Relaxed structures from a DFT study of Mo(PF3)3 adsorbed on Si-terminated Mo5Si3(110)

They can include metastable forms and reference structures, such as a clean host or a free molecule. Learned potentials proposed many of the starting structures, and made any amorphous part.

A slab (F9Mo51P3Si40), relaxed in rev-vdW-DF2 with the first 35 atoms held:
103
Lattice="14.0363 0 0 -6.6495 11.9353 0 0 0 25" pbc="T T F"
Si 1.071 0.597 6
Si 3.213 1.79 6
Si 5.356 2.984 6
Si 7.498 4.177 6
Si 9.64 5.371 6
Si -2.254 6.564 6
Si -0.111 7.758 6
Si 2.031 8.951 6
Si 4.173 10.145 6
Si 6.316 11.339 6
Mo 5.286 0.589 7.01
Mo 10.893 0.604 7.01
Mo 1.141 2.991 7.01
Mo 9.571 2.977 7.01
Mo -0.181 5.364 7.01
Mo 5.425 5.378 7.01
Mo -4.326 7.765 7.01
Mo 4.104 7.751 7.01
Mo -5.648 10.138 7.01
Mo -0.042 10.152 7.01
Si 8.089 0.597 7.129
Si -1.662 2.984 7.129
Si 2.622 5.371 7.129
Si 6.907 7.758 7.129
Si -2.845 10.145 7.129
Mo 2.634 0.311 8.058
Mo -0.491 0.882 8.058
Mo 6.918 2.699 8.058
Mo 3.793 3.269 8.058
Mo -2.833 5.086 8.058
Mo 8.078 5.656 8.058
Mo 1.451 7.473 8.058
Mo -1.674 8.043 8.058
Mo 5.736 9.86 8.058
Mo 2.611 10.43 8.058
Mo 7.035 0.01 9.424
Mo 9.145 1.178 9.417
Si 4.832 1.39 9.376
Si 1.589 2.185 9.375
Mo 11.323 2.395 9.417
Mo -0.608 3.571 9.425
Si 9.123 3.78 9.371
Si 5.882 4.583 9.378
Mo 1.571 4.785 9.425
Mo 3.673 5.956 9.426
Si -0.623 6.173 9.377
Si 10.147 6.961 9.383
Mo 5.849 7.177 9.435
Mo 7.959 8.35 9.436
Si 3.662 8.558 9.385
Si 0.408 9.345 9.375
Mo -3.898 9.561 9.429
Mo -1.791 10.728 9.424
Si 7.929 10.938 9.381
Si 4.699 11.719 9.373
Mo 2.634 0.282 10.734
Mo -0.495 0.919 10.722
Mo 6.932 2.665 10.708
Mo 3.794 3.3 10.732
Mo -2.812 5.056 10.709
Mo 8.079 5.665 10.744
Mo 1.477 7.455 10.736
Mo -1.702 8.061 10.738
Mo 2.584 10.45 10.72
Mo 5.728 9.856 10.777
Mo 5.285 0.588 11.723
Mo 10.88 0.627 11.702
Mo 1.155 3.005 11.72
Mo 9.573 2.972 11.716
Mo 5.403 5.35 11.738
Mo -0.17 5.359 11.723
Mo 4.086 7.747 11.748
Mo -0.062 10.147 11.719
Mo -5.638 10.167 11.73
Si 8.083 0.593 11.838
Si -1.659 2.987 11.839
Si 2.633 5.378 11.841
Si 6.929 7.716 11.814
Mo -4.29 7.765 11.763
Si -2.853 10.146 11.838
Si 7.511 4.147 12.743
Si 1.08 0.63 12.77
Si 3.223 1.796 12.752
Si 5.38 2.956 12.763
Si 9.668 5.334 12.754
Si -2.232 6.516 12.763
Si -0.118 7.753 12.754
Si 2 8.963 12.768
Si 4.094 10.233 12.793
Si 6.294 11.434 12.777
Mo 6.138 9.119 13.811
F 9.398 8.077 14.455
F 5.64 5.82 14.777
P 5.241 7.345 15.034
P 8.143 8.956 14.977
F 3.673 7.117 15.137
F -5.059 10.257 15.337
F 11.761 0.041 15.533
P 5.332 10.405 15.593
F 3.912 10.056 16.211
F 8.166 8.338 16.436
F 5.503 7.314 16.598
F 6.136 10.403 16.959

A slab (F9Mo51P3Si40), relaxed in rev-vdW-DF2 with the first 35 atoms held:
103
Lattice="14.0363 0 0 -6.6495 11.9353 0 0 0 25" pbc="T T F"
Si 1.071 0.597 6
Si 3.213 1.79 6
Si 5.356 2.984 6
Si 7.498 4.177 6
Si 9.64 5.371 6
Si -2.254 6.564 6
Si -0.111 7.758 6
Si 2.031 8.951 6
Si 4.173 10.145 6
Si 6.316 11.339 6
Mo 5.286 0.589 7.01
Mo 10.893 0.604 7.01
Mo 1.141 2.991 7.01
Mo 9.571 2.977 7.01
Mo -0.181 5.364 7.01
Mo 5.425 5.378 7.01
Mo -4.326 7.765 7.01
Mo 4.104 7.751 7.01
Mo -5.648 10.138 7.01
Mo -0.042 10.152 7.01
Si 8.089 0.597 7.129
Si -1.662 2.984 7.129
Si 2.622 5.371 7.129
Si 6.907 7.758 7.129
Si -2.845 10.145 7.129
Mo 2.634 0.311 8.058
Mo -0.491 0.882 8.058
Mo 6.918 2.699 8.058
Mo 3.793 3.269 8.058
Mo -2.833 5.086 8.058
Mo 8.078 5.656 8.058
Mo 1.451 7.473 8.058
Mo -1.674 8.043 8.058
Mo 5.736 9.86 8.058
Mo 2.611 10.43 8.058
Mo 7.035 0.014 9.424
Mo 9.142 1.181 9.429
Si 4.836 1.397 9.375
Si 1.582 2.184 9.385
Mo 11.321 2.392 9.436
Mo -0.604 3.565 9.435
Si 9.134 3.781 9.383
Si 5.868 4.568 9.377
Mo 1.571 4.785 9.426
Mo 3.673 5.957 9.425
Si -0.637 6.159 9.377
Si -3.879 6.962 9.371
Mo 5.852 7.171 9.425
Mo 7.958 8.347 9.417
Si 3.655 8.557 9.375
Si 0.412 9.352 9.376
Mo -3.901 9.564 9.417
Mo -1.79 10.732 9.424
Si -6.104 10.958 9.373
Si 4.702 11.739 9.38
Mo 2.661 0.292 10.72
Mo 6.946 2.681 10.738
Mo 3.767 3.287 10.736
Mo 11.202 5.077 10.744
Mo 8.057 5.686 10.709
Mo 1.451 7.441 10.732
Mo -1.688 8.077 10.708
Mo 5.74 9.823 10.722
Mo 2.611 10.459 10.734
Mo -0.483 0.886 10.777
Mo 5.306 0.595 11.719
Mo 10.882 0.575 11.729
Mo 1.158 2.995 11.748
Mo -0.159 5.392 11.737
Mo 5.414 5.382 11.723
Mo 4.09 7.737 11.72
Mo -4.328 7.77 11.716
Mo -5.636 10.115 11.702
Mo -0.04 10.154 11.724
Si 8.097 0.595 11.838
Si -1.685 3.026 11.813
Mo 9.534 2.977 11.764
Si 2.612 5.364 11.841
Si 6.903 7.755 11.839
Si -2.839 10.149 11.838
Si -2.266 6.594 12.742
Si 1.15 0.509 12.793
Si 3.244 1.779 12.768
Si 5.362 2.989 12.754
Si 7.475 4.226 12.763
Si 9.613 5.408 12.754
Si -0.135 7.785 12.763
Si 2.022 8.946 12.752
Si 4.164 10.112 12.77
Si 6.337 11.243 12.777
Mo -0.895 1.623 13.81
F 9.877 2.66 14.445
F -0.403 4.92 14.784
P 11.134 1.786 14.974
P 0 3.396 15.036
F 1.568 3.627 15.138
F 10.302 0.485 15.338
F 7.508 10.699 15.535
P -0.094 0.336 15.594
F 1.327 0.681 16.212
F 11.107 2.411 16.429
F -0.261 3.422 16.601
F 13.138 0.342 16.959

A slab (F9Mo51P3Si40), relaxed in rev-vdW-DF2 with the first 35 atoms held:
103
Lattice="14.0363 0 0 -6.6495 11.9353 0 0 0 25" pbc="T T F"
Si 1.071 0.597 6
Si 3.213 1.79 6
Si 5.356 2.984 6
Si 7.498 4.177 6
Si 9.64 5.371 6
Si -2.254 6.564 6
Si -0.111 7.758 6
Si 2.031 8.951 6
Si 4.173 10.145 6
Si 6.316 11.339 6
Mo 5.286 0.589 7.01
Mo 10.893 0.604 7.01
Mo 1.141 2.991 7.01
Mo 9.571 2.977 7.01
Mo -0.181 5.364 7.01
Mo 5.425 5.378 7.01
Mo -4.326 7.765 7.01
Mo 4.104 7.751 7.01
Mo -5.648 10.138 7.01
Mo -0.042 10.152 7.01
Si 8.089 0.597 7.129
Si -1.662 2.984 7.129
Si 2.622 5.371 7.129
Si 6.907 7.758 7.129
Si -2.845 10.145 7.129
Mo 2.634 0.311 8.058
Mo -0.491 0.882 8.058
Mo 6.918 2.699 8.058
Mo 3.793 3.269 8.058
Mo -2.833 5.086 8.058
Mo 8.078 5.656 8.058
Mo 1.451 7.473 8.058
Mo -1.674 8.043 8.058
Mo 5.736 9.86 8.058
Mo 2.611 10.43 8.058
Mo 7.036 0.013 9.429
Mo 9.143 1.179 9.424
Si 4.827 1.39 9.38
Si 1.597 2.171 9.373
Mo 11.319 2.397 9.424
Mo -0.607 3.564 9.417
Si 9.116 3.777 9.376
Si 5.874 4.572 9.375
Mo 1.571 4.782 9.417
Mo 3.677 5.958 9.425
Si -0.629 6.167 9.371
Si -3.87 6.97 9.377
Mo 5.856 7.172 9.425
Mo 7.958 8.343 9.426
Si 3.661 8.561 9.377
Si 0.395 9.348 9.383
Mo -3.903 9.564 9.435
Mo -1.792 10.737 9.436
Si -6.09 10.945 9.385
Si 4.693 11.732 9.375
Mo 13.518 0.901 10.72
Mo 6.918 2.669 10.734
Mo 3.789 3.305 10.722
Mo 11.216 5.052 10.708
Mo 8.078 5.687 10.732
Mo 1.472 7.443 10.709
Mo -1.673 8.052 10.744
Mo 5.761 9.842 10.736
Mo 2.583 10.448 10.738
Mo 2.625 0.307 10.777
Mo 5.296 0.618 11.729
Mo 10.872 0.599 11.719
Mo 1.128 3.014 11.702
Mo 9.569 2.975 11.724
Mo -0.179 5.359 11.716
Mo 5.439 5.392 11.72
Mo 4.115 7.747 11.723
Mo 9.687 7.737 11.737
Mo 8.37 10.134 11.748
Si 8.081 0.598 11.838
Si 12.367 2.98 11.838
Si 2.626 5.374 11.839
Si 6.917 7.765 11.841
Si -2.823 10.103 11.813
Mo -0.005 10.152 11.764
Si -2.241 6.535 12.742
Si 0.992 0.685 12.793
Si 3.192 1.886 12.777
Si 5.364 3.017 12.77
Si 7.507 4.183 12.752
Si 9.664 5.344 12.763
Si -0.084 7.721 12.754
Si 2.053 8.903 12.763
Si 4.167 10.14 12.754
Si 6.284 11.35 12.768
Mo -3.614 11.505 13.81
F -0.351 10.469 14.45
F -4.099 8.208 14.787
P -4.507 9.731 15.036
P -1.608 11.344 14.976
F 7.962 9.494 15.134
F 5.873 0.71 15.339
F 2.009 2.427 15.533
P 2.23 0.856 15.593
F 0.809 0.506 16.211
F -1.583 10.722 16.432
F -4.251 9.708 16.601
F 3.033 0.853 16.959

A slab (F9Mo51P3Si40), relaxed in rev-vdW-DF2 with the first 35 atoms held:
103
Lattice="14.0363 0 0 -6.6495 11.9353 0 0 0 25" pbc="T T F"
Si 1.071 0.597 6
Si 3.213 1.79 6
Si 5.356 2.984 6
Si 7.498 4.177 6
Si 9.64 5.371 6
Si -2.254 6.564 6
Si -0.111 7.758 6
Si 2.031 8.951 6
Si 4.173 10.145 6
Si 6.316 11.339 6
Mo 5.286 0.589 7.01
Mo 10.893 0.604 7.01
Mo 1.141 2.991 7.01
Mo 9.571 2.977 7.01
Mo -0.181 5.364 7.01
Mo 5.425 5.378 7.01
Mo -4.326 7.765 7.01
Mo 4.104 7.751 7.01
Mo -5.648 10.138 7.01
Mo -0.042 10.152 7.01
Si 8.089 0.597 7.129
Si -1.662 2.984 7.129
Si 2.622 5.371 7.129
Si 6.907 7.758 7.129
Si -2.845 10.145 7.129
Mo 2.634 0.311 8.058
Mo -0.491 0.882 8.058
Mo 6.918 2.699 8.058
Mo 3.793 3.269 8.058
Mo -2.833 5.086 8.058
Mo 8.078 5.656 8.058
Mo 1.451 7.473 8.058
Mo -1.674 8.043 8.058
Mo 5.736 9.86 8.058
Mo 2.611 10.43 8.058
Mo 7.038 0.008 9.417
Mo 9.144 1.184 9.425
Si 4.839 1.393 9.371
Si 1.597 2.196 9.378
Mo 11.323 2.398 9.425
Mo -0.611 3.569 9.426
Si 9.129 3.787 9.377
Si 5.862 4.574 9.383
Mo 1.564 4.79 9.435
Mo 3.675 5.963 9.436
Si -0.623 6.171 9.385
Si -3.876 6.958 9.375
Mo 5.854 7.174 9.429
Mo 7.961 8.341 9.424
Si 3.645 8.551 9.38
Si 0.415 9.332 9.373
Mo -3.899 9.559 9.424
Mo -1.789 10.726 9.417
Si 7.934 10.939 9.376
Si 4.691 11.733 9.375
Mo 2.647 0.278 10.708
Mo -0.491 0.914 10.732
Mo 6.94 2.669 10.709
Mo 3.794 3.278 10.744
Mo -2.808 5.068 10.736
Mo 8.05 5.674 10.738
Mo -1.701 8.063 10.72
Mo 5.736 9.831 10.734
Mo 2.607 10.467 10.722
Mo 1.443 7.469 10.777
Mo 5.288 0.585 11.716
Mo 10.906 0.618 11.72
Mo 1.119 2.963 11.737
Mo 9.583 2.973 11.723
Mo -0.198 5.36 11.748
Mo 4.114 7.78 11.729
Mo 9.69 7.76 11.719
Mo 8.387 10.137 11.724
Mo -0.054 10.175 11.702
Si 8.093 0.6 11.839
Si -1.652 2.991 11.841
Si 2.645 5.329 11.814
Mo 5.463 5.378 11.764
Si 6.899 7.76 11.838
Si -2.851 10.142 11.838
Si 3.226 1.76 12.742
Si 1.095 0.57 12.763
Si 5.383 2.947 12.754
Si 7.521 4.129 12.763
Si 9.634 5.366 12.754
Si -2.284 6.576 12.768
Si -0.19 7.846 12.793
Si 2.01 9.048 12.777
Si 4.182 10.178 12.769
Si 6.325 11.345 12.752
Mo 1.855 6.732 13.81
F 5.118 5.695 14.45
F 1.361 3.434 14.779
P 0.96 4.958 15.035
P 3.862 6.571 14.975
F -0.608 4.729 15.139
F 4.694 7.873 15.337
F 0.832 9.59 15.534
P 1.051 8.019 15.593
F -0.369 7.67 16.212
F 3.887 5.95 16.432
F 1.224 4.929 16.599
F 1.855 8.014 16.959
